First-principles data

dissociation of cyclo[CH(O)CH2CH2CHCHCH]* into chd* and O* on the Rh(111) surface, chd: 1,3-cyclohexadiene; RPBE//rev-vdW-DF2 (remark: not checked against measurements); reaction energy with each species adsorbed separately -0.40 eV
amorphous InGaZnO4 (cooled at 270 K/ps), O atom (bonded to 2 In and 1 Zn; to 3 In and 1 Zn without the defect; 2.74 Å from the defect) at an O vacancy (charge 0; the missing O was bonded to 2 In, 1 Ga and 1 Zn; nearest metals Ga at 1.5 Å, Zn at 2.2 Å, In at 2.3 Å, In at 2.8 Å and Ga at 3.3 Å); LAK on r2SCAN geometries (remark: such values missed their lab check; a learned potential made the glass); nuclear quadrupole coupling constant C_Q of ¹⁷O -2.84 MHz